Relaxed structures from a DFT study of these cases:
- N on Si's site with added H near the interface of nitrided SiO2 on 4H-SiC(11-20)
- N on Si's site near the interface of nitrided SiO2 on 4H-SiC(11-20)

They can include metastable forms and reference structures, such as a clean host or a free molecule. Learned potentials proposed many of the starting structures, and made any amorphous part.

A periodic cell (C68H5N13O60Si106, charge -1, net moment 1 μB), relaxed in r2SCAN:
252
Lattice="10.6618 0 0 0 10.0772 0 0.2082 1.0451 27.3764" pbc="T T T"
Si 2.634 0.178 0.602
C 2.721 2.142 0.565
Si 0.946 2.894 0.642
Si 8.013 0.416 0.73
Si 9.946 5.397 0.69
Si 6.196 7.829 0.719
C 6.299 9.703 0.702
Si 6.265 2.869 0.79
Si 4.584 5.3 0.785
Si 0.932 7.852 0.78
N 7.851 2.166 0.911
N 6.209 4.621 0.904
N 0.873 4.657 0.858
N 4.62 7.053 0.909
N 10.005 7.149 0.902
N 1.002 9.617 0.85
C 0.037 2.143 2.135
C 8.93 4.683 2.131
C 3.615 9.674 2.13
Si 0.072 0.253 2.175
Si 5.372 0.279 2.203
C 5.344 2.163 2.249
Si 3.579 2.76 2.209
Si 8.908 2.792 2.184
C 3.578 4.657 2.225
Si 1.814 5.288 2.213
Si 7.16 5.3 2.209
C 1.87 7.169 2.227
C 7.2 7.187 2.16
Si 3.642 7.768 2.216
Si 8.976 7.814 2.189
C 8.959 9.716 2.158
Si 2.715 0.236 3.717
Si 8.065 0.266 3.741
C 2.689 2.136 3.729
Si 0.913 2.769 3.731
Si 9.816 5.301 3.739
Si 6.293 7.817 3.743
C 0.933 9.704 3.742
C 6.282 9.709 3.728
C 8.059 2.169 3.754
Si 6.266 2.786 3.772
C 0.929 4.662 3.754
C 6.28 4.68 3.767
Si 4.489 5.292 3.772
C 4.512 7.193 3.77
C 9.824 7.202 3.756
Si 0.952 7.811 3.764
Si 0.055 0.259 5.29
Si 5.389 0.26 5.275
C 0.045 2.152 5.278
C 5.377 2.157 5.292
Si 3.594 2.771 5.284
Si 8.933 2.781 5.3
C 3.598 4.661 5.295
C 8.933 4.671 5.282
Si 1.819 5.292 5.297
Si 7.157 5.305 5.306
C 1.834 7.19 5.293
C 7.168 7.199 5.284
Si 3.613 7.816 5.299
Si 8.943 7.82 5.298
C 3.609 9.706 5.264
C 8.94 9.709 5.28
Si 2.716 0.26 6.819
Si 8.05 0.266 6.827
C 2.711 2.154 6.821
C 8.043 2.161 6.834
Si 0.934 2.777 6.827
Si 6.266 2.789 6.834
C 0.933 4.665 6.83
C 6.269 4.677 6.84
Si 4.488 5.298 6.84
Si 9.822 5.301 6.835
C 4.494 7.195 6.832
C 9.825 7.196 6.83
Si 0.941 7.816 6.834
Si 6.27 7.823 6.827
C 0.941 9.706 6.827
C 6.272 9.712 6.805
Si 5.382 10.355 8.341
C 5.379 2.175 8.36
C 10.708 2.153 8.361
Si 3.598 2.783 8.374
Si 8.932 2.782 8.382
C 3.598 4.67 8.368
C 8.93 4.671 8.37
Si 1.819 5.297 8.376
Si 7.157 5.312 8.388
C 1.824 7.193 8.36
C 7.16 7.203 8.36
Si 3.603 7.819 8.375
Si 8.934 7.821 8.374
C 3.608 9.71 8.351
C 8.94 9.711 8.361
Si 10.717 10.337 8.379
C 6.274 9.727 9.846
C 2.706 2.144 9.907
C 8.042 2.164 9.918
Si 0.928 2.772 9.913
Si 6.27 2.811 9.908
C 0.925 4.659 9.903
C 6.278 4.709 9.934
Si 4.492 5.303 9.916
Si 9.807 5.298 9.927
C 4.496 7.198 9.902
C 9.807 7.19 9.903
Si 0.93 7.807 9.905
Si 6.26 7.848 9.888
C 0.946 9.699 9.918
Si 2.721 10.326 9.909
Si 8.058 10.344 9.911
C 10.703 2.148 11.444
C 5.387 2.177 11.417
C 3.615 4.648 11.431
Si 1.834 5.278 11.44
C 1.816 7.181 11.405
C 3.616 9.701 11.441
C 8.969 9.716 11.44
Si 5.393 10.363 11.369
Si 3.593 2.772 11.454
Si 8.911 2.774 11.484
C 8.897 4.684 11.47
Si 7.112 5.377 11.532
C 7.126 7.366 11.489
Si 3.61 7.795 11.46
Si 8.968 7.835 11.473
Si 10.732 10.324 11.482
N 6.37 8.124 12.596
C 6.353 9.636 12.803
C 2.672 2.126 13.027
Si 0.901 2.719 13.017
Si 6.267 2.779 12.993
C 0.938 4.621 12.979
Si 4.478 5.282 13.013
Si 9.844 5.286 12.99
C 4.33 7.09 12.99
C 9.874 7.17 12.984
Si 0.982 7.768 12.992
Si 2.715 10.319 12.997
Si 8.112 10.281 13.021
C 8.031 2.119 13.056
C 6.274 4.679 13.074
C 0.963 9.664 13.073
H 6.652 7.669 13.517
N 5.239 2.057 14.217
N 10.6 1.976 14.324
N 3.506 4.569 14.323
N 1.968 7.081 14.282
Si 5.377 10.355 14.297
Si 1.904 5.333 14.422
N 9.034 9.552 14.369
Si 3.665 2.82 14.457
Si 3.568 7.785 14.476
Si 8.959 7.751 14.549
C 3.666 9.647 14.461
Si 9.025 2.747 14.556
C 9.052 4.623 14.58
Si 7.287 5.37 14.58
Si 10.613 10.303 14.563
N 7.455 7.027 14.671
H 3.207 10.038 15.379
O 6.372 10.04 15.525
H 8.45 2.224 15.816
O 6.47 4.691 15.832
O 0.99 5.037 15.758
O 9.907 7.097 15.766
Si 10.064 5.467 15.927
O 4.146 7.281 15.915
O 3.168 2.45 15.987
O 0.477 9.885 16.085
Si 6.431 9.96 17.106
O 4.155 4.616 17.154
Si 5.75 4.952 17.227
Si 3.341 3.248 17.4
O 9.583 5.019 17.42
Si 4.677 7.531 17.407
O 5.199 9.05 17.612
O 7.825 9.32 17.559
O 6.422 1.361 17.725
O 5.868 6.483 17.721
Si 0.559 9.917 17.711
O 1.908 3.506 18.078
O 0.393 1.375 18.173
O 6.385 3.94 18.318
O 1.99 9.384 18.259
O 4.214 2.406 18.493
O 3.493 7.293 18.492
O 10.114 9.079 18.573
Si 5.822 2.48 18.696
Si 0.96 2.607 19.024
Si 9.908 4.98 18.992
Si 8.555 9.231 18.985
O 0.469 6.002 19.328
Si 2.788 8.471 19.334
O 10.35 3.497 19.469
O 7.906 7.969 19.765
O 8.654 5.445 19.924
O 8.289 10.521 19.95
O 3.968 9.301 20.068
O 6.284 2.215 20.209
O 1.842 2.119 20.29
O 1.82 7.881 20.501
Si 0.686 6.767 20.737
Si 8.456 6.83 20.756
Si 7.223 1.138 20.958
O 9.92 7.38 21.224
Si 4.581 9.745 21.486
O 6.174 10.085 21.497
Si 2.378 1.803 21.76
O 3.771 1.006 21.873
O 1.058 5.701 21.911
O 7.485 6.611 22.028
O 8.066 1.938 22.099
O 1.194 0.954 22.486
O 4.303 8.55 22.544
O 2.671 3.141 22.635
O 9.695 4.098 22.633
O 7.016 4.201 22.923
Si 8.338 3.254 23.012
Si 0.191 5.137 23.159
Si 6.856 5.778 23.281
O 5.319 6.285 23.557
Si 4.946 7.859 23.849
O 10.188 6.344 23.978
O 6.395 8.514 24.069
Si 1.039 10.828 24.081
Si 2.328 3.375 24.198
O 1.206 4.518 24.245
O 8.594 2.772 24.547
O 1.924 9.57 24.532
O 10.151 10.706 24.453
O 7.7 5.962 24.664
O 1.668 2.042 24.833
O 8.89 8.243 25.045
O 7.572 10.511 25.007
O 3.609 3.75 25.093
Si 9.103 6.643 25.115
O 4.016 8.204 25.147
Si 8.903 1.326 25.191
Si 7.438 8.924 25.202
Si 2.863 9.162 25.782
Si 4.044 4.004 26.626
O 9.537 6.123 26.586
O 6.917 8.405 26.634
O 3.399 10.488 26.62
O 9.164 1.331 26.779
O 5.598 3.489 26.834
H 0.413 3.63 26.782
O 4.112 5.633 26.849
O 1.891 8.368 26.806
H 5.969 11.093 27.187

A periodic cell (C68H5N13O60Si106, charge -1, net moment 1 μB), relaxed in r2SCAN:
252
Lattice="10.6618 0 0 0 10.0772 0 0.2082 1.0451 27.3764" pbc="T T T"
Si 2.639 0.177 0.608
C 2.725 2.142 0.571
Si 0.949 2.893 0.647
Si 8.015 0.421 0.726
Si 9.946 5.396 0.683
Si 6.199 7.829 0.726
C 6.303 9.704 0.712
Si 6.265 2.869 0.798
Si 4.587 5.3 0.792
Si 0.937 7.85 0.782
N 7.852 2.17 0.917
N 6.211 4.621 0.91
N 0.874 4.657 0.857
N 4.623 7.053 0.915
N 10.008 7.148 0.9
N 1.007 9.615 0.853
C 0.042 2.142 2.14
C 8.934 4.683 2.13
C 3.62 9.673 2.138
Si 0.078 0.252 2.179
Si 5.378 0.278 2.219
Si 3.583 2.759 2.217
Si 8.911 2.793 2.189
C 3.582 4.657 2.231
Si 1.817 5.287 2.215
Si 7.164 5.3 2.215
C 1.875 7.168 2.23
C 7.205 7.188 2.165
Si 3.647 7.767 2.223
Si 8.981 7.814 2.189
C 8.963 9.717 2.154
C 5.348 2.162 2.259
Si 2.722 0.235 3.728
Si 8.071 0.265 3.746
C 2.696 2.135 3.739
Si 0.919 2.768 3.737
Si 9.822 5.3 3.74
C 0.94 9.703 3.747
C 6.287 9.709 3.748
C 8.066 2.168 3.76
Si 6.272 2.784 3.783
C 0.935 4.661 3.757
C 6.286 4.679 3.775
Si 4.495 5.291 3.78
C 4.518 7.192 3.777
C 9.83 7.202 3.756
Si 0.959 7.81 3.768
Si 6.3 7.817 3.755
Si 0.062 0.256 5.296
Si 5.397 0.259 5.307
C 0.052 2.151 5.285
C 5.384 2.155 5.307
Si 3.602 2.77 5.295
Si 8.939 2.778 5.306
C 3.607 4.66 5.305
C 8.94 4.669 5.285
Si 1.828 5.29 5.301
Si 7.165 5.304 5.316
C 1.844 7.188 5.296
C 7.176 7.199 5.297
Si 3.624 7.816 5.308
Si 8.951 7.818 5.3
C 3.616 9.705 5.277
C 8.946 9.707 5.285
Si 2.728 0.261 6.836
C 2.72 2.155 6.834
C 8.049 2.154 6.839
Si 0.941 2.774 6.834
C 0.945 4.663 6.835
Si 4.502 5.3 6.849
Si 9.832 5.296 6.837
C 4.509 7.196 6.84
C 9.837 7.191 6.829
Si 0.954 7.814 6.835
Si 6.284 7.826 6.849
C 0.95 9.704 6.833
Si 8.055 10.337 6.838
Si 6.273 2.782 6.852
C 6.28 4.675 6.852
C 6.277 9.713 6.853
C 10.713 2.148 8.365
C 5.387 2.17 8.381
Si 3.609 2.784 8.387
Si 8.934 2.769 8.389
C 3.616 4.673 8.381
C 8.939 4.659 8.37
Si 1.838 5.295 8.377
Si 7.169 5.314 8.4
C 1.853 7.19 8.355
C 7.171 7.209 8.384
Si 3.626 7.827 8.383
Si 8.95 7.814 8.372
C 3.618 9.716 8.371
C 8.94 9.702 8.367
Si 5.392 10.35 8.422
Si 10.719 10.332 8.383
C 8.039 2.142 9.92
C 2.713 2.162 9.92
Si 0.932 2.763 9.917
Si 6.271 2.804 9.927
C 0.948 4.648 9.905
C 6.292 4.708 9.943
Si 4.51 5.318 9.925
Si 9.831 5.268 9.918
C 4.514 7.213 9.92
C 9.863 7.157 9.871
Si 0.963 7.808 9.888
Si 6.284 7.853 9.937
C 0.958 9.699 9.911
Si 2.73 10.341 9.92
Si 8.052 10.324 9.93
C 6.265 9.73 9.993
C 10.698 2.127 11.441
C 5.371 2.227 11.433
Si 1.843 5.278 11.441
C 1.835 7.181 11.41
Si 3.6 7.845 11.442
Si 9.029 7.785 11.411
C 8.997 9.656 11.399
Si 8.896 2.713 11.495
Si 3.594 2.804 11.469
C 8.919 4.633 11.462
C 3.636 4.704 11.461
Si 7.161 5.344 11.521
C 7.225 7.282 11.486
C 3.588 9.725 11.461
Si 10.723 10.307 11.469
Si 5.381 10.42 11.621
C 6.831 8.232 12.615
Si 7.991 9.984 12.945
C 7.987 2.029 13.046
C 2.66 2.149 13.026
Si 0.89 2.707 13.008
Si 6.249 2.767 13.023
C 0.942 4.606 12.973
Si 9.852 5.242 12.972
Si 4.541 5.348 13.026
C 9.876 7.123 12.961
C 4.521 7.293 13.023
Si 0.972 7.762 12.969
Si 2.66 10.338 13
C 6.31 4.691 13.08
C 0.925 9.652 13.056
N 5.656 8.232 13.204
Si 5.262 10.347 14.071
N 1.972 7.062 14.236
N 10.585 1.959 14.309
N 5.208 2.13 14.273
N 3.529 4.636 14.302
Si 3.658 2.869 14.447
Si 1.911 5.326 14.402
N 9.024 9.491 14.363
Si 8.99 2.669 14.521
Si 9.034 7.736 14.525
Si 3.498 7.839 14.486
C 3.561 9.689 14.486
Si 10.582 10.292 14.531
C 9.053 4.579 14.572
Si 7.302 5.26 14.596
N 7.529 6.944 14.829
H 6.699 7.521 14.784
O 6.367 9.992 15.263
H 3.129 10.117 15.395
O 1.015 5.003 15.744
O 9.963 7.044 15.725
H 8.444 2.185 15.809
O 6.423 4.67 15.832
O 3.063 2.535 15.95
Si 10.089 5.413 15.914
O 4.159 7.274 15.864
O 0.466 9.889 16.053
Si 6.422 10.008 16.868
O 4.109 4.653 17.164
Si 5.706 4.967 17.227
Si 3.287 3.28 17.375
O 9.592 4.984 17.403
Si 4.68 7.575 17.354
O 7.794 9.375 17.425
O 6.375 1.421 17.475
O 5.207 9.102 17.452
O 5.86 6.511 17.676
Si 0.539 9.933 17.674
O 1.878 3.532 18.103
O 0.372 1.386 18.157
O 1.966 9.411 18.24
O 6.339 3.944 18.304
O 4.18 2.382 18.404
O 3.502 7.349 18.44
O 10.073 9.074 18.481
Si 5.792 2.447 18.564
Si 8.507 9.232 18.864
Si 0.939 2.605 19.029
Si 9.9 4.97 18.981
O 0.458 6.001 19.3
Si 2.781 8.502 19.303
O 10.329 3.492 19.485
O 7.875 7.957 19.644
O 8.637 5.453 19.89
O 8.266 10.501 19.862
O 3.974 9.316 20.036
O 6.245 2.116 20.064
O 1.829 2.107 20.286
O 1.814 7.891 20.458
Si 0.666 6.79 20.699
Si 8.431 6.859 20.686
Si 7.211 1.121 20.876
O 9.894 7.419 21.151
Si 4.587 9.752 21.461
O 6.184 10.078 21.476
Si 2.378 1.801 21.755
O 3.777 1.013 21.85
O 1.032 5.736 21.884
O 8.043 1.973 21.99
O 7.47 6.65 21.972
O 1.2 0.949 22.486
O 4.302 8.56 22.521
O 2.675 3.138 22.63
O 9.694 4.104 22.6
Si 8.325 3.262 22.944
O 7.018 4.229 22.856
Si 0.181 5.151 23.132
Si 6.858 5.803 23.23
O 5.318 6.296 23.519
Si 4.939 7.866 23.829
O 10.181 6.354 23.959
O 6.388 8.515 24.064
Si 1.031 10.836 24.081
Si 2.323 3.385 24.19
O 1.205 4.533 24.211
O 10.139 10.716 24.439
O 8.559 2.757 24.476
O 1.912 9.581 24.543
O 7.7 5.971 24.619
O 1.653 2.058 24.827
O 8.882 8.247 25.041
O 7.558 10.511 25
O 3.597 3.758 25.097
Si 9.097 6.647 25.101
O 4.007 8.209 25.126
Si 8.883 1.336 25.166
Si 7.429 8.925 25.201
Si 2.862 9.166 25.782
Si 4.043 4.006 26.63
O 9.533 6.127 26.574
O 6.912 8.408 26.634
O 3.402 10.489 26.622
O 9.146 1.36 26.755
O 5.597 3.49 26.84
H 0.419 3.628 26.785
O 1.898 8.367 26.809
O 4.114 5.635 26.854
H 5.964 11.094 27.203

A periodic cell (C68H5N13O60Si106), relaxed in r2SCAN:
252
Lattice="10.6618 0 0 0 10.0772 0 0.2082 1.0451 27.3764" pbc="T T T"
Si 2.636 0.169 0.6
C 2.725 2.129 0.563
Si 0.949 2.878 0.636
Si 8.018 0.398 0.726
Si 9.951 5.383 0.682
Si 6.199 7.813 0.717
C 6.305 9.686 0.704
Si 6.268 2.851 0.783
Si 4.589 5.284 0.78
Si 0.936 7.84 0.771
N 7.854 2.149 0.909
N 0.877 4.641 0.853
N 6.213 4.603 0.901
N 4.625 7.035 0.91
N 10.01 7.134 0.9
N 1.006 9.603 0.851
C 0.042 2.125 2.132
C 8.935 4.665 2.125
C 3.62 9.656 2.129
Si 0.076 0.236 2.171
Si 5.377 0.26 2.202
C 5.349 2.143 2.247
Si 3.584 2.741 2.203
Si 8.912 2.774 2.175
C 3.583 4.639 2.221
Si 1.82 5.27 2.203
Si 7.165 5.281 2.202
C 1.875 7.151 2.22
C 7.205 7.168 2.16
Si 3.646 7.75 2.211
Si 8.98 7.796 2.183
C 8.963 9.697 2.157
Si 2.721 0.214 3.711
Si 8.071 0.245 3.734
C 2.695 2.114 3.728
C 8.065 2.147 3.75
Si 0.919 2.748 3.722
C 0.935 4.641 3.748
Si 9.822 5.279 3.727
Si 6.298 7.795 3.743
C 0.94 9.683 3.739
C 6.288 9.687 3.731
Si 6.272 2.763 3.766
C 6.285 4.658 3.764
Si 4.494 5.27 3.765
C 4.518 7.171 3.77
C 9.83 7.18 3.751
Si 0.958 7.79 3.755
Si 0.063 0.235 5.281
Si 5.397 0.234 5.275
C 0.051 2.129 5.274
C 5.383 2.13 5.292
Si 3.601 2.746 5.277
Si 8.94 2.757 5.288
C 3.604 4.636 5.293
C 8.938 4.646 5.274
Si 1.826 5.268 5.285
Si 7.164 5.279 5.297
C 1.842 7.165 5.288
C 7.175 7.174 5.294
Si 3.622 7.791 5.295
Si 8.95 7.796 5.287
C 3.617 9.68 5.265
C 8.947 9.685 5.276
C 2.718 2.126 6.821
C 8.049 2.133 6.826
Si 0.941 2.751 6.815
Si 6.272 2.758 6.828
C 0.939 4.64 6.822
C 6.274 4.647 6.835
Si 4.495 5.269 6.83
Si 9.827 5.276 6.816
C 4.506 7.165 6.835
C 9.833 7.17 6.821
Si 0.951 7.79 6.822
Si 6.279 7.794 6.838
C 0.951 9.679 6.824
C 6.281 9.682 6.816
Si 2.726 10.309 6.814
Si 8.058 10.316 6.815
Si 5.392 10.317 8.348
C 5.384 2.136 8.362
C 10.715 2.126 8.354
Si 3.605 2.75 8.367
Si 8.939 2.755 8.363
C 3.603 4.639 8.364
C 8.934 4.642 8.355
Si 1.827 5.27 8.358
Si 7.16 5.275 8.374
C 1.843 7.165 8.351
C 7.168 7.168 8.396
Si 3.619 7.789 8.37
Si 8.945 7.794 8.356
C 3.62 9.678 8.355
C 8.949 9.683 8.352
Si 0.065 10.31 8.366
C 2.713 2.111 9.907
C 8.048 2.136 9.905
Si 0.935 2.745 9.897
Si 6.271 2.753 9.904
C 0.926 4.631 9.888
C 6.269 4.659 9.918
Si 4.487 5.267 9.906
Si 9.815 5.273 9.893
C 4.503 7.165 9.92
C 9.845 7.165 9.868
Si 0.952 7.784 9.88
Si 6.273 7.813 9.937
C 0.961 9.675 9.913
C 6.29 9.685 9.868
Si 2.736 10.296 9.903
Si 8.072 10.32 9.891
C 5.396 2.099 11.436
C 10.708 2.133 11.434
C 3.593 4.604 11.42
C 8.901 4.661 11.442
Si 1.815 5.247 11.421
C 1.816 7.155 11.4
Si 3.581 7.762 11.449
Si 9.015 7.824 11.404
C 8.982 9.706 11.416
Si 5.423 10.25 11.413
Si 3.591 2.721 11.453
Si 8.92 2.759 11.453
Si 7.12 5.317 11.474
C 7.217 7.285 11.53
C 3.623 9.662 11.452
Si 10.746 10.314 11.463
Si 9.833 5.298 12.947
C 9.905 7.183 12.93
N 6.864 7.989 12.85
C 6.437 9.522 12.908
C 2.665 2.107 13.035
C 8.024 2.134 13.028
Si 0.892 2.719 13.004
Si 6.25 2.747 12.985
C 0.912 4.614 12.969
C 6.209 4.662 13.012
Si 4.399 5.239 12.995
C 4.324 7.072 13.012
H 5.369 7.42 12.985
Si 0.994 7.778 12.973
Si 2.723 10.304 13
Si 8.131 10.309 12.983
C 0.966 9.674 13.073
N 7.339 7.282 14.087
N 5.24 2.034 14.233
N 10.573 2.033 14.324
N 3.446 4.554 14.323
N 1.925 7.083 14.291
N 9.053 9.62 14.332
Si 5.386 10.314 14.341
Si 1.836 5.336 14.425
Si 7.178 5.486 14.378
Si 8.966 7.873 14.377
Si 3.646 2.799 14.469
Si 8.976 2.797 14.524
C 8.94 4.716 14.517
Si 3.517 7.768 14.5
C 3.66 9.629 14.472
Si 10.628 10.358 14.563
H 3.198 10.028 15.386
O 6.375 10.017 15.567
O 0.846 5.125 15.727
O 9.567 7.134 15.722
H 8.399 2.306 15.794
O 6.443 5.138 15.771
Si 9.915 5.524 15.901
O 4.131 7.285 15.928
O 3.177 2.452 16.009
O 0.464 9.919 16.081
O 4.157 4.658 17.086
Si 5.724 5.082 17.199
Si 6.376 9.978 17.154
Si 3.349 3.296 17.404
O 9.485 5.104 17.406
Si 4.583 7.589 17.447
O 5.093 9.115 17.613
O 7.745 9.301 17.608
O 6.396 1.392 17.723
Si 0.523 9.99 17.717
O 5.776 6.564 17.832
O 0.354 1.458 18.128
O 1.91 3.561 18.058
O 6.439 3.983 18.137
O 1.946 9.477 18.291
O 4.242 2.518 18.52
O 3.363 7.342 18.474
O 10.071 9.141 18.551
Si 5.858 2.568 18.662
Si 0.933 2.676 18.999
Si 9.851 5.051 18.979
Si 8.523 9.274 19.014
O 0.41 6.076 19.31
O 10.319 3.569 19.418
Si 2.719 8.529 19.358
O 7.883 8.029 19.818
O 8.602 5.496 19.921
O 8.281 10.593 19.935
O 3.939 9.312 20.065
O 6.362 2.361 20.168
O 1.794 2.173 20.27
O 1.759 7.937 20.521
Si 0.644 6.8 20.746
Si 8.421 6.867 20.788
Si 7.22 1.225 20.94
O 9.886 7.405 21.254
O 6.141 10.183 21.43
Si 4.561 9.798 21.469
Si 2.34 1.845 21.74
O 3.739 1.057 21.826
O 1.031 5.712 21.89
O 7.451 6.63 22.047
O 8.056 1.972 22.112
O 1.174 0.975 22.466
O 4.318 8.608 22.538
O 2.639 3.175 22.621
O 9.684 4.116 22.644
O 7 4.22 22.948
Si 8.327 3.281 23.038
Si 0.181 5.158 23.16
Si 6.832 5.797 23.305
O 5.296 6.312 23.561
Si 4.944 7.893 23.84
O 10.173 6.366 23.971
O 6.4 8.534 24.059
Si 1.022 10.846 24.063
Si 2.314 3.397 24.191
O 1.208 4.555 24.245
O 10.134 10.718 24.432
O 1.912 9.592 24.519
O 8.587 2.787 24.567
O 7.685 5.986 24.679
O 1.643 2.064 24.814
O 7.562 10.525 25.022
O 3.603 3.743 25.087
Si 9.097 6.659 25.118
O 4.01 8.229 25.133
O 8.891 8.26 25.055
Si 8.898 1.334 25.193
Si 7.436 8.935 25.204
Si 2.85 9.176 25.767
Si 4.045 3.991 26.618
O 9.539 6.119 26.58
O 6.91 8.395 26.628
O 3.394 10.494 26.612
O 9.176 1.318 26.78
O 5.598 3.472 26.83
H 0.414 3.613 26.778
O 4.114 5.619 26.845
O 1.889 8.369 26.791
H 5.973 11.076 27.19
